monoclinic hafnia (P2₁/c), nearest-neighbor Sc_Hf–La_Hf pair, charge -1, spin 1/2, about C1 symmetry, nucleus: O with 1 O at 2.11 Å, 3 Hf at 2.16 to 2.18 Å and 1 Sc at 2.63 Å, 2.11 Å from the atom with the most spin by HSE06 hybrid DFT (remark: this charge is never the stable one) => net p spin on the atom (in its PAW sphere) 0.394 electrons